Simulation summary

Within r2SCAN-L, intermetallic NbCuZn₂ in P4/mmm, no. 123 is found to have an electronic DOS in a window of about ±0.2 eV centered on the Fermi energy of 0.394 states/eV per atom and an avg. Fermi velocity vF of 6.239 10⁵ m/s.

NbMoGe₂ (niobium molybdenum germanide) in P3m1, no. 156 was studied in r2SCAN, where its electronic DOS in a window of about ±0.2 eV centered on the Fermi energy equals 0.530 states/eV per atom.

intermetallic Sc₂Zr₂Cu in I4/mmm, no. 139 (using the Sc₂Zr₂Ag cell parameters) was studied in r2SCAN, where its electronic DOS in a window of about ±0.2 eV centered on the Fermi energy equals 1.409 states/eV per atom, its direction-averaged ωp equals 3.386 eV, its basal-plane Drude plasma energy ħω_p equals 3.620 eV, its unscreened plasma frequency along c equals 2.862 eV, its direction-averaged resistivity scaling figure of merit (ρ0λ) equals 11.48 10⁻¹⁶ Ω m² and its ab-plane ρ × λ equals 10.41 10⁻¹⁶ Ω m².

Within PBEsol, In₂AlP₂Sb in P3m1, no. 156 is found to have an electronic DOS in a window of about ±0.2 eV centered on the Fermi energy of 0.055 states/eV per atom.